Within HSE, tetragonal TiNb2Al (space group #131) is found to have an electronic DOS in a window of about ±0.2 eV centered on the Fermi energy of 0.895 states/eV per atom.
Within SG4, Mo3Pb (space group Pm-3n) (on the lattice of Mo3Sn) is found to have an electronic DOS in a window of about ±0.2 eV centered on the Fermi energy of 0.619 states/eV per atom.